RPBE gives an unsaturated Si bond with three Si back-bonds near the SiO2/Si0.75Ge0.25(001) interface, Si0.75Ge0.25 being strained to Si (0.8 Å into the Si0.75Ge0.25 from interface 2, total charge 0, reaction: Si• + H2 → Si-H + H) (remark: one path at one site in one model; the released atom ends up bonded, not free; an end point may not be fully relaxed; the same calculation in HSE06 missed its lab check) a forward energy barrier of 1.06 eV.

DFT-r2SCAN gives a threefold-coordinated Si with two O and one Si neighbours and an unpaired dangling bond, near the SiO2/Si(001) interface (model 2) (0.9 Å into the amorphous SiO2 from interface 1, total charge 0, reaction: Si-H + H2O → Si-OH + H2) (remark: one path at one site in one model; not checked against measurements) a forward energy barrier of 1.47 eV.

HISS predicts that a Si dangling bond with two C back-bonds and one N back-bond near the nitridated SiO2/4H-SiC(11-20) interface (0.6 Å into the 4H-SiC from interface 1, total charge +1, reaction: Si-H + H in a bond of the channel → bare Si + H2) (remark: one path at one site in one model; the bonds that change differ from those named; the same calculation in HSE06 missed its lab check) has a forward energy barrier of 0.93 eV, an activation energy for the reverse reaction, Ea,r of 1.08 eV and an energy difference between final and initial states, E_f − Ei of -0.15 eV.